DFT results

Within PBEsol, the Σ27 (115)[1-10] symmetric tilt grain boundary in diamond-cubic C (remark: from thin grains and few k-points, so it can be tenths of an eV off; a lower structure may exist) is found to have a highest occupied state energy referenced to the bulk valence-band maximum of -0.37 eV and a lowest unoccupied state energy referenced to the bulk conduction-band minimum of -0.16 eV. OCH3 adsorbed on α-cristobalite SiO2(101) with 4.9 single silanols per nm² (coverage 0.61 per nm², intact) was studied in ωB97M-V//r2SCAN+rVV10 (remark: the same calculation in r2SCAN+rVV10 missed its lab check), where its adsorption energy, defined as E(adsorbate/surface) − E(surface) − E(free adsorbate) equals -0.48 eV. Within HSE06 on r2SCAN+rVV10 geometries, wurtzite AlN with Y on 41.7% of the cation sites (stress-free, one quasi-random Al28Y20N48 cell, uniform polarization reversal through the layered hexagonal structure) is found to have a computed bandgap energy (at the transition state) of 2.4 eV. hydroxylated monoclinic HfO2 (001) slab, 7.6 bridging OH per nm², 0.9 OH per nm² replaced by Br (periodic surface cell, 1.05 nm² in area) was studied in r2SCAN+rVV10, where its q_Hf from Bader analysis before modification, averaged over surface Hf that will bond to 1 added Br equals 2.69 e, its ⟨q_Bader⟩ after modification, surface Hf coordinated by 1 added Br equals 2.72 e, its avg. Hf-O back bond length, surface before modification, intact bonds, surface Hf with 1 added Br equals 2.093 Å and its average backbond length to O after the modification for surface Hf bound to 1 of the added Br (intact backbonds only) equals 2.126 Å.